MgGa₂, film with its surfaces parallel to the (0001) planes, about 10 Å thick, with Sn for the outermost Ga / r2SCAN / DOS within ~0.2 eV of EF 0.316 states/eV per atom
Cs2La2SSe3 (P3m1), As substituting for Se (site 2 of 3), 16.7% As / LDA+SOC (remark: doubtful: the moment doesn't fit the electron count, so bands are partly filled on this k-mesh) / total magnetic moment per cell 0.558 μ_B / largest local spin magnetic moment μ_spin 0.192 μ_B / maximum absolute site-resolved orbital moment m_orb 0.020 μ_B
ordered GaTe₀.₅Se₀.₂₅S₀.₂₅, neutral gallium vacancy (VGa) (site 7 of 8) in a sheet, 32-atom cell / r2SCAN+D3(BJ) (remark: doubtful) / total magnetic moment per cell 0.333 μ_B / largest local spin magnetic moment μ_spin 0.079 μ_B
ordered Ta₃W₀.₅Mo₀.₅ (I4/mmm, tetragonal) / r2SCAN / unit-cell parameter a 4.600 angstrom / lattice parameter c 13.14 angstrom / ρ_calc 16.31 g/cm³ / average nearest-neighbor distance ⟨dNN⟩ 2.805 angstrom / shortest interatomic contact 2.789 angstrom